Hf2WCr3 (space group R-3m) / DFT-r2SCAN / electric field gradient V<sub>zz</sub> at Hf 4.07 ×10²¹ V/m² / asymmetry parameter of the electric field gradient at Hf 0.26 / magnitude of e²qQ/h at the Hf site 332 MHz / position of the highest-frequency peak in the hafnium NQR spectrum 70.6 MHz / electric field gradient V<sub>zz</sub> at Cr -2.25 ×10²¹ V/m² / asymmetry parameter of the electric field gradient at Cr 0.13
Y2Ir3CuGa4 (space group P-4m2) / DFT-r2SCAN / electric field gradient V<sub>zz</sub> at Y 5.87 ×10²¹ V/m² / asymmetry parameter of the electric field gradient at Y 0.10 / electric field gradient V<sub>zz</sub> at Cu 3.00 ×10²¹ V/m² / asymmetry parameter of the electric field gradient at Cu 0.00 / magnitude of e²qQ/h at the Cu site 16.0 MHz / position of the highest-frequency peak in the copper NQR spectrum 7.99 MHz